First-principles data

SrGe7P12 (R-3), (11-20) surface, ending in Ge over P, from the bulk band edges by HSE06 hybrid DFT -> electron affinity χ 3.49 eV